- Zr2Fe3Ni intermetallic (R-3m), point defect Fe_{Ni}^0, 24-atom simulation cell, with respect to the elemental phases: DFT (r2SCAN) (remark: not the ground state; doubtful: it includes the strain energy of another functional's geometry) energy of formation 0.08 eV
- strontium iridium tin antimonide (SrIr2SnSb) (P4/nmm): DFT-PBEsol elastic stiffness constant C33 196.3 GPa, elastic stiffness constant C44 44.26 GPa, Poisson's ratio νH in the Hill approximation 0.356